DFT results

Within PBE0@PBE, matlockite-type SrFCl (P4/nmm) is found to have a theoretical band gap of 8.12 eV.
Rb4ClF3 (Pm-3m) was studied in PBEsol, where its volume equals 26.3 Å³ per atom.
TaMoCS (P3m1) was studied in AM05, where its density of states within about 0.2 eV of the Fermi level equals 0.429 states/eV per atom and its mean Fermi velocity equals 5.251 10⁵ m/s.
GaAl2P3 (I-4m2) was studied in PET-MAD-S 1.6 (machine-learned potential), where its mean lattice thermal conductivity at 300 K equals 46.69 W/(m K), its lattice thermal conductivity across the c axis at 300 K equals 53.32 W/(m K) and its mean lattice thermal conductivity at 300 K with a single isotope of each element equals 47.72 W/(m K).
Within PW91, titanium (Ti) (Fm-3m) (remark: doubtful: it includes the strain energy of another functional's geometry) is found to have an energy relative to the hcp structure of 56.57 meV/atom.
Within PBE, Zn2SSe (P3m1) is found to have a theoretical smallest direct gap of 1.407 eV.
Within LDA, ordered AlSb0.5P0.5 (P-4m2) is found to have an energy of mixing from AlSb and AlP in the F-43m structure of 69.20 meV/atom.
Experimentally, unstrained PbSe (halite, Fm-3m) has a band gap of 0.27 eV. Within GW (G0W0@PBEsol), clausthalite (lead(II) selenide) (ε_[001] = +1.2%, uniaxial) is found to have a theoretical band gap of 0.62 eV.